First-principles data

## the gas-phase dissociation Cr(OH)2⁻ → Cr(OH)⁻ + OH
ωB97M-V//ωB97X-D3(BJ) results
remark: not checked against measurements
dissociation energy at 0 K: 4.18 eV

## gas-phase reaction Ir(hfac)(CO)2 → Ir(CF3)(CO)2 + CF3C(O)CHCO, hfac: hexafluoroacetylacetonate
ωB97M-V//PBE0-D3(BJ) results
remark: this method missed its lab check on main-group barriers; the saddle lies below the separated products; a bond opens before this saddle, over an unknown barrier
single-step activation enthalpy at 298 K: 256.7 kJ/mol

## α-cristobalite SiO2(101) surface with 4.9 single silanol groups per nm², band of the Si-O stretch of O bonded to Hf and Si (one mode per cell) at the reacting site after the step O-H* + Hf(OMe)4 → O-Hf(OMe)3* + MeOH, 1.6 nm² per periodic cell
DFT (PBEsol) results
remark: such values missed their lab check in r2SCAN+rVV10; the product may have lower forms
harmonic vibrational frequency: 1026 cm⁻¹

## gallium nitride (GaN), Ba_Ga, net charge -1 e
HSE06 hybrid DFT results
remark: from a small supercell, whose images affect the defect strongly
minimum principal value of the onsite force-constant tensor Φ_ii of the barium atom: 14.7 eV/Å²
on-site force constant of Ba along the intermediate principal axis: 14.7 eV/Å²
largest eigenvalue of the on-site force-constant matrix of Ba: 15.3 eV/Å²

## monoclinic hafnium oxide, Ir_Hf, spin state with total moment 0 μB for defect charge +1 and 1 μB for defect charge 0
HSE06 hybrid DFT results
remark: the spin is unsure; a lower electronic state was found; such values missed their lab check
emission bandwidth at 0 K for electron capture by a center of charge +1: 0.55 eV

## gas-phase dissociative electron attachment e⁻ + n-C5H12 → nPr + C2H5⁻, parent molecule: pentane
r²SCAN-D4//ωB97X-D3(BJ) results
remark: not checked against measurements
thermochemical threshold at 0 K: 3.74 eV

## Pca2₁ ZrO2 with Y on 6.25% and Ta on 6.25% of the cation sites, (001) epitaxial film, -2% biaxial strain, alloy modeled by one Zr28Y2Ta2O64 SQS
HSE06 on r²SCAN+rVV10 geometries results
remark: not checked against measurements
calculated band-gap energy (counting any defect levels): 5.28 eV

## gaseous SiF2, name: silicon difluoride
PBE0-D3(BJ)//ωB97X-D3(BJ) results
remark: not checked against measurements
vertical electron affinity (VEA): 0.32 eV
VDE of the anion: 0.62 eV

## non-crystalline In–Ga–Zn oxide with [In]:[Ga]:[Zn] = 2:1:2, Ga atom (bonded to 4 O; 2.49 Å from the defect) at interstitial H (charge -1; as H on metal; nearest metals Zn at 1.6 Å, In at 2.1 Å, Zn at 2.5 Å, Ga at 2.5 Å and Zn at 3.2 Å)
r2SCAN meta-GGA results
remark: such values missed their lab check; a learned potential made the glass; usually not the lowest form at this charge; includes a lasting rearrangement of the glass
⁷¹Ga quadrupolar coupling constant C_Q: -22.7 MHz
asymmetry η_Q of the quadrupole coupling tensor: 0.74

## Si(111):Cl, reaction SiH2(g) + Cl* → SiH2Cl* (insertion in a surface bond) at a surface Si atom, in-plane supercell area 1.15 nm²
r²SCAN+rVV10 results
remark: other bonds change too; the saddle covers only part of the step; the saddle may be that of another motion
zero-point correction to the activation barrier (from an intermediate): -0.06 eV

## nickel monoaluminide (NiAl) in Pm-3m, vacancy-mediated copper diffusion, Ni-site substitutional–vacancy pair, vacancy also on the Ni site
r2SCAN meta-GGA results
remark: not checked against measurements; an upper bound; activation energies built on it missed their lab check
migration barrier in all three dimensions: 2.85 eV
maximum saddle-point energy of the dopant-moving jumps, with the lowest dopant–vacancy pair as zero: 1.99 eV

## non-crystalline In–Ga–Zn oxide with [In]:[Ga]:[Zn] = 3:1:1, Zn atom (neighbours O at 1.87, 1.94, 1.96 and 2.37 Å; nearest metal Zn at 2.79 Å; 2.82 Å from the defect) at interstitial H (charge +1; as a hydroxyl; nearest metals Zn at 2.4 Å, Zn at 2.4 Å, In at 2.6 Å, Zn at 2.8 Å and Zn at 2.9 Å)
r2SCAN meta-GGA results
remark: not checked against measurements; a learned potential made the glass; without the cell's charged background, about 0.2 eV higher per unit of positive charge; with the core hole its sign may differ
initial-state chemical shift of the Zn 1s binding energy from its mean in the defect-free film: 0.47 eV
initial-state Zn 1s core-level binding energy shift relative to the same atom in the defect-free structure: 0.57 eV

## molybdenum (Mo) in Im-3m, cleavage fracture along a (100) sheet of H_i defects, hydrogen sheet concentration 20.14/nm², equivalent to 2 in each primitive planar cell, neutral supercell, split at an interlayer distance of 1.58 Å
PBEsol on rescaled r²SCAN geometries results
remark: not checked against measurements; may be of another magnetic state; may depend on the slab's thickness
relaxed work of separation W_sep (both surfaces combined): 4.27 J m-2

## α-alumina, Ag_Al
DD-RSH-CAM results
zero-phonon line (ZPL) for electron capture at q = -1: 5.17 eV
reorganization energy for electron capture by the q = -1 defect: 1.54 eV
average phonon energy for electron capture in charge state -1: 79 meV
HR factor S, lower limit (e⁻ capture, charge state -1): 19.6
classical energy barrier to non-radiative electron capture by the defect in charge state -1: 2.13 eV
free-to-bound emission peak (radiative electron capture, initial q = -1): 3.63 eV

## PtAl in P213, free-standing 0.24 nm thick (100) film, 2 atomic layers, both faces Al/Pt-terminated and cut 0.92 Å above the next Al/Pt layer, 300 K, current along the more conductive in-plane <100> axis
PBEsol + non-self-consistent spin-orbit coupling on rescaled r²SCAN geometries results
remark: not checked against measurements
width-normalized ballistic conductance: 4.02 G₀/nm
ballistic conductance per unit cross-sectional area: 1.28 ×10¹⁵ S/m²
(G_bal/A)/(G_bal/A)_bulk: 6.47
fraction of bulk conductivity at the same constant scattering time: 13.1

## amorphous In-Ga-O with In:Ga = 1:5, Ga atom (neighbours O at 1.86, 1.86, 1.96, 2.01 and 2.02 Å; nearest metal Ga at 2.81 Å; 2.97 Å from the defect) at interstitial H (charge +1; as a hydroxyl; nearest metals Ga at 2.4 Å, Ga at 2.5 Å, In at 2.7 Å, Ga at 2.8 Å and Ga at 3.0 Å)
LAK on r²SCAN geometries results
remark: such values missed their lab check; a learned potential made the glass
⁷¹Ga quadrupolar coupling constant C_Q: -16.3 MHz
asymmetry η_Q of the quadrupole coupling tensor: 0.89

## bare ruthenium(0001), benzaldehyde adsorbed, in-plane cell area 1.01 nm²
transition-state theory on r²SCAN+rVV10 results
molecular desorption activation energy from the local Arrhenius slope at 250 °C: 3.85 eV
log10(ν_des / s⁻¹) for desorption of the intact molecule at 250 °C: 19.7
log10 of the molecular desorption rate constant in s⁻¹ at 150 °C: -26.2
log10 of the molecular desorption rate constant in s⁻¹ at 250 °C: -17.4
log10 of the molecular desorption rate constant in s⁻¹ at 350 °C: -11.5
log10 of the molecular desorption rate constant in s⁻¹ at 450 °C: -7.2

## C in Fd-3m, interstitial H next to interstitial H, charge 0, C3v symmetry, local vibrational mode: the highest of 3, shared by the defect's H and H
PBEsol at r²SCAN's lattice results
harmonic frequency: 3706 cm⁻¹

## W-substitutional Pd in freestanding ML 2H-WS2
HSE06 hybrid DFT results
remark: such values missed their lab check
transition level ε(+/0) measured from the VBM: 0.49 eV
transition level ε(+/0) measured down from the CBM: 1.87 eV
CTL (+1/0) w.r.t. vacuum: -5.62 eV
transition level ε(0/-) measured from the VBM: 1.62 eV
transition level ε(0/-) measured down from the CBM: 0.74 eV
CTL (0/-1) w.r.t. vacuum: -4.50 eV

## gaseous AlHF⁺, singlet, cation of: fluorohydridoaluminium
ωB97X-D3(BJ) results
harmonic vibrational frequency of mode 1 of 4 (ascending order): 402 cm⁻¹
harmonic vibrational frequency of mode 2 of 4 (ascending order): 403 cm⁻¹
harmonic vibrational frequency of mode 3 of 4 (ascending order): 964 cm⁻¹
harmonic vibrational frequency of mode 4 of 4 (ascending order): 2121 cm⁻¹

## reaction SnFI(g) + e⁻ → SnF⁻(g) + I(g)
B2GP-PLYP-D3(BJ)//ωB97X-D3(BJ) results
remark: not checked against measurements
thermochemical threshold at 0 K: 1.80 eV

## elementary step CHNH* → CNH* + H* on the N-terminated (10-11) surface of ε-phase TaN
RPBE//rev-vdW-DF2 results
remark: not checked against measurements
reaction energy for separately adsorbed reactants and products: 0.33 eV

## sixfold-coordinated site on ScF3(100), reaction Sc* + F* + Sn(acac)2(g) → Sc(acac)* + SnF(acac)(g) at a top Sc atom (originally bonded to 6 F), 1.62 nm² slab cell
ωB97M-V//r²SCAN+rVV10 results
remark: not checked against measurements
reaction energy of ligand uptake: -1.14 eV

## non-crystalline In–Ga–Zn oxide with [In]:[Ga]:[Zn] = 4:2:3, O atom (bonded to 3 In; to 4 In without the defect; 2.26 Å from the defect) at an O vacancy (charge +2; the missing O was bonded to 2 In, 1 Ga and 1 Zn; nearest metals In at 2.0 Å, Zn at 2.3 Å, Ga at 2.3 Å, In at 2.7 Å and In at 3.4 Å)
r2SCAN meta-GGA results
remark: not checked against measurements; a learned potential made the glass; the structure isn't a minimum in HSE06; without the cell's charged background, about 0.2 eV higher per unit of positive charge; with the core hole its sign may differ
initial-state chemical shift of the O 1s binding energy from its mean in the defect-free film: -0.24 eV
initial-state O 1s core-level binding energy shift relative to the same atom in the defect-free structure: 0.23 eV

## delta-Pd2Al3 in P-3m1
TASK results
remark: not checked against measurements
Sharvin conductance per unit area through the (0001) plane: 0.413 ×10¹⁵ S/m²
Sharvin conductance per unit area through the (10-10) plane: 0.538 ×10¹⁵ S/m²
Sharvin conductance per unit area through the (11-20) plane: 0.533 ×10¹⁵ S/m²
Sharvin conductance per unit area through the (10-11) plane: 0.507 ×10¹⁵ S/m²
⟨G/A⟩ in the ballistic limit, averaged over all plane normals: 0.500 ×10¹⁵ S/m²

## otherwise H-terminated 4H-SiC(0001) with bilayer steps, reaction PH3(g) → PH2* + H* (dissociative adsorption; PH2 goes to the Si atom and H to the C atom) at an atom of a step's edge and a top atom bonded to it (bare C and bare Si), in-plane supercell area 2.62 nm²
RPBE//r²SCAN+rVV10 results
remark: not checked against measurements
adsorption energy before reaction, E(adsorbed) − E(separated): -0.48 eV
E_rxn (product vs. separated reactants): -2.49 eV

## gaseous GeHCl2, name: dichlorogermyl radical
ωB97M-V//ωB97X-D3(BJ) results
positive-ion energy change on relaxing from the neutral's geometry: -1.13 eV
ΔE_relax (anion, neutral geometry → anion geometry): -0.88 eV

## surface decomposition of SiF3* to SiF2* + F* on the Si termination of Mo3Si(110)
harmonic transition-state theory on r²SCAN+rVV10//rev-vdW-DF2 results
remark: the same calculation in rev-vdW-DF2 missed its lab check on barriers
log10 of the rate constant of the forward reaction in s⁻¹ at 200 °C: 7.1
log10 of the rate constant of the forward reaction in s⁻¹ at 300 °C: 8.1
log10 of the rate constant of the forward reaction in s⁻¹ at 400 °C: 8.7
lg(k_rev/s⁻¹) at 300 °C, site-normalised, unit coverages: 11.4

## Ti occupying a single Si vacancy 0.6 Å below the δ-Ni2Si(100) surface with Ni termination, b < a < c setting
BEEF-vdW on rescaled rev-vdW-DF2 geometries results
remark: the same calculation in rev-vdW-DF2 missed its lab check on pure metals
ΔE_seg (this site minus the equivalent site at 3.5 Å depth): 0.19 eV

## TiAl thermal ALD recipe (substrate: Al-terminated γ-TiAl(110), pulse order: TiI4, Al(CH3)2Cl, H2), doses: 10 Pa for 2 s then 100 Pa for 10 s then 100 Pa for 10 s, with 5 s purges
a mean-field microkinetic model on rev-vdW-DF2 (worse than guessing on published processes) results
remark: this model missed its lab check; saturation is unsure, as dense layers rebuild the surface; the cycles deposit an excess of the co-reactant's metal, with solid C favoured; the co-reactant alone keeps depositing its own metal
net Al GPC at 400 °C: 18 atoms/nm²
net Ti GPC at 400 °C: 0.00 atoms/nm²

## H2S on the hydroxylated (111) surface of cubic bixbyite In2O3, 3.4 bridging OH nm⁻², molecular adsorption, coverage 0.56 nm⁻²
r²SCAN+rVV10 results
remark: at best metastable, as a reacted form is lower in r2SCAN+rVV10
shortest donor-H-to-acceptor distance in S-H···O hydrogen bonds from the adsorbate: 1.78 Å
maximum change in S–H bond length upon adsorption: 0.049 Å

## first intermediate in the aqueous cleavage of the Si-N bond of SiCl(OH)2-NHSiH3 (a cluster model of nitride with leftover Cl) by water, 3 further explicit waters, in pure water, associative path; at this point: adduct
ωB97M-V/SMD//B3LYP-D4 results
Si-N Wiberg bond order (bond to the leaving group): 0.79
IAO-derived charge of the silicon center: 1.75 e
leaving N atom charge (IAO): -1.19 e